Calculated properties

Calculations on Ru self-diffusion along the Σ7 (0001) twist grain boundary in hcp Ru with PBEsol (remark: the same calculation in r2SCAN missed its lab check) yield a formation energy of the Ru vacancy of 2.08 eV and a formation energy of the Ru self-interstitial of 5.04 eV.
Calculations on Rh(CH3CH(CH2)CH3)* → Rh* + CH3CH(CH2)CH3* on RhAl(110) (mixed Al/Rh termination) with optB88-vdW//rev-vdW-DF2 (remark: this method puts whole depositions too far uphill) yield a reaction energy (each species adsorbed separately) of 0.40 eV.
With r²SCAN, we obtain for an O atom (bonded to 1 In and 3 Zn at 1.94 to 2.11 Å) in amorphous InGaZnO4 (cooled at 3 K/ps) (defect-free, quenched sample 7) (remark: such values missed their lab check; a learned potential made the glass) a quadrupole coupling C_Q of ¹⁷O of -1.86 MHz and a field-gradient asymmetry η of 0.53.
Calculations on a defect pair of H at an interstitial site and H at an interstitial site in baddeleyite-type hafnium oxide (charge 0, C1 symmetry) with PBEsol at r2SCAN's lattice yield a bond length H-H (at the defect) of 0.771 Å.
Calculations on BN (F-43m) with HSE06 (partly with r2SCAN force constants) + Boltzmann transport (3- and 4-phonon and isotope scattering) (remark: only informally compared with measurements) yield a lattice thermal conductivity at 300 K (free paths limited by boundaries to 20 nm) of 69.3 W/(m K), a lattice thermal conductivity at 300 K (free paths limited by boundaries to 100 nm) of 225 W/(m K) and a lattice thermal conductivity at 300 K (free paths limited by boundaries to 1000 nm) of 579 W/(m K).
With r2SCAN on r2SCAN+rVV10 geometries, we obtain for a surface Si atom (bonded to 3 Co and Si, and to S of the adsorbate; 0.1 Å above the adsorbate-free surface's top heavy atom; one of 2 alike) beside reacted COS (split into CO (on Co) and S (on Co and Si)) on clean Si-Co-Si trilayer-terminated CoSi2(111) (coverage 0.91 per nm²) (remark: other products may be lower) a Bader charge of Si (ground state) of 0.75 e, a Bader charge of Si (with the core hole, counting its charge) of -0.09 e and a range of the initial-state Si 2p3/2 shifts over the like atoms (highest less lowest) of 0.24 eV.
Calculations on the gas-phase reaction GaFCl2 → GaFCl + Cl with ωB97M-V//PBE0-D3(BJ) (remark: not checked against measurements) yield a bond dissociation enthalpy at 298 K of 399.9 kJ/mol, a Gibbs energy of reaction at 298 K and 1 bar of 359 kJ/mol, a Gibbs energy of reaction at 500 K and 1 bar of 330 kJ/mol and a Gibbs energy of reaction at 700 K and 1 bar of 302 kJ/mol.
Calculations on a-HfO2/a-In3GaZn2O8 interface with a nearby oxygen vacancy (1.7 Å into the amorphous In3GaZn2O8 from interface 1, at a site bonded to 1 Ga + 2 In + 1 Zn, Fermi level at the VBM of amorphous In3GaZn2O8, against O2 molecules) with HSE06 (remark: one site in one model; a nearby site is lower; a lower state of another sort isn't counted; a lower structure may be missing; not checked against measurements) yield a formation energy (charge +2) of 0.33 eV.
Calculations on the reaction Mo(acac)* + O* → Mo* + CH3C(O)2CHC(CH3)O* on Mo(110) (acac: acetylacetonate) with optB88-vdW//rev-vdW-DF2 (remark: the same calculation in rev-vdW-DF2 missed its lab check; only an estimate, as no saddle converged) yield an activation barrier from the separately adsorbed reactants of 1.28 eV.
Calculations on the reaction P-O + HCl → P-Cl + H-O of one molecule with one P-O bond in Si32P4O74 supercell representing PSG with Si/P = 8 (at one 1.57 Å bond picked as typical, with the attacked P bonded to 4 O, and the leaving O to 1 P and 1 Si at an angle of 134° to the bond) with transition-state theory on r2SCAN+rVV10 (remark: not checked against measurements; the glass is a bond-switching model; may be several orders of magnitude too high; rough, as the saddle's unstable mode wasn't resolved; no tunnelling or back reaction) yield a log10 of the rate constant in s⁻¹ (once the molecule is beside the bond, 25 °C) of -32.8 and a log10 of the rate per bond in s⁻¹ (in equilibrium with the gas at 1 bar, 25 °C) of -33.2.
With r2SCAN+rVV10, we obtain for one Cs atom on unsupported monolayer h-BN with a four-atom pore (one B and its three neighbours missing) (where it lands) (remark: this method missed its lab check) a distance from the sheet's mid-plane of 2.43 Å.
Calculations on an In atom (bonded to 5 O at 2.05 to 2.29 Å) in amorphous In-Ga-Zn oxide (In:Ga:Zn = 1:2:1) (defect-free, quenched sample 4) with HSE06 on r2SCAN geometries (remark: such values missed their lab check, which had only other elements; a learned potential made the glass) yield a quadrupole coupling C_Q of ¹¹⁵In of 124 MHz.
With scalar-relativistic LDA, we obtain for the Cl + Rb system (two neutral atoms in free space) (lowest electronic state found, classical scattering by the repulsive part of the potential, by centre-of-mass energy) (remark: not checked against measurements) a momentum-transfer cross section (at 100 eV) of 4.16 Å², a momentum-transfer cross section (at 300 eV) of 2.43 Å², a momentum-transfer cross section (at 1000 eV) of 1.15 Å² and a momentum-transfer cross section (at 3000 eV) of 0.551 Å².
Calculations on a parallel-plate capacitor of wurtzite-type Al0.67Sc0.33N(0001) with both Ir(110) plates grounded (8 cation planes thick, ordered alloy with zigzag chains of the rarer cation, fcc Ir strained to fit the film, abrupt single-domain model) with r2SCAN+rVV10 (remark: not checked against measurements) yield an out-of-plane polarization in the film's middle as a share of the bulk's of 96 %.
With HSE06, we obtain for B replacing O in α-alumina (with the pure elements as reservoirs) (remark: not checked against measurements) a formation energy with Fermi level in mid gap of 10.56 eV, a most stable charge with Fermi level in mid gap of 2 e, a formation energy with Fermi level at valence band top (charge +3) of -1.08 eV, a formation energy with Fermi level at valence band top (charge +2) of 2.45 eV, a formation energy with Fermi level at valence band top (charge +1) of 6.72 eV and a formation energy with Fermi level at valence band top (charge 0) of 11.51 eV.
With ωB97M-V/C-PCM//B3LYP-D4, we obtain for Si–O bond scission in aqueous Si(OSiH3)3-OH, a molecular model of SiO2, by H2O with the aid of H3PO4 (3 further explicit waters, etchant at 1 mol/L, associative path) (remark: this method missed its lab check; the change with temperature is unreliable) a log10 of the Eyring rate per bond in s⁻¹ (80 °C, 1 mol/L of etchant) of -0.9 and a log10 of the Eyring rate per bond in s⁻¹ (160 °C, 1 mol/L of etchant) of -0.5.
Calculations on P on Si's site next to a vacancy of C in 4H-SiC (P63mc) (4H polytype, charge 0, spin 1/2, on the quasi-cubic site of C and the quasi-cubic site of Si, about Cs symmetry, nucleus: P with 3 C at 1.85 to 1.86 Å, part of the defect, 3.13 Å from the atom with the most spin) with HSE06 (remark: the isotropic part lacks core polarization) yield an isotropic ³¹P hyperfine coupling a of -21.8 MHz and an axial ³¹P hyperfine coupling b (A∥ = a + 2b) of -4.72 MHz.
Calculations on the gas-phase dissociative electron attachment e⁻ + Si(nPr)(OMe)2 → Si(OMe)2 + nPr⁻ with CCSD(T)//ωB97X-D3(BJ) (remark: not checked against measurements) yield a thermochemical threshold energy at 0 K of 1.56 eV.
With ωB97X-D3(BJ), we obtain for gaseous GeCl2(OtBu) (name: (tert-butoxo)dichlorogermanium) a zero-point energy of 3.522 eV.
With r2SCAN+rVV10//rev-vdW-DF2, we obtain for Ta(CH3O)3(NH)* dissociation to Ta(CH3O)3N* + H* over ε-TaN(10-11) with N termination (remark: the same calculation in rev-vdW-DF2 missed its lab check) an activation barrier from the adsorbed reactant of 0.80 eV.
Calculations on the aqueous cleavage of the Si-O bond of Si(OH)3-OH by OH⁻ (3 further explicit waters, etchant at 1 mol/L, associative path) with ωB97M-V/SMD//B3LYP-D4 (remark: this method missed its lab check) yield a Gibbs energy barrier at 25 °C (largest rise from the reactants or any minimum reached first) of 49.4 kJ/mol, a log10 of the Eyring rate per bond in s⁻¹ (25 °C, 1 mol/L of etchant) of 4.1 and a log10 of the second-order Eyring rate constant per bond in L mol⁻¹ s⁻¹ (25 °C, dilute limit) of 5.7.
With HSE06, we obtain for a substitutional Ce dopant in silicon-I (remark: not converged with the cell's size; a charge may not be stable; unreliable, as a larger cell changes the relaxation energy greatly; not checked against measurements) a mean phonon energy (hole capture at charge 0) of 28 meV.
With r2SCAN+rVV10, we obtain for the reaction SiMe3(NHSiMe3) → Si2C5H16N* + CH3* (SiMe3(NHSiMe3) = hexamethyldisilazane) on bare W(110) (1.13 nm² cell) a Bader charge of the reacting C atom at the transition state of -0.84 e and a Bader charge of the reacting Si atom at the transition state of 2.76 e.
With r2SCAN ΔSCF on r2SCAN+rVV10 geometries, we obtain for bare WC(0001), ending in W (remark: its lab check passed, but had no case like this) a core-level C 1s binding energy (interior line, in the bulk, from the Fermi level, calibrated to one measured line) of 282.53 eV.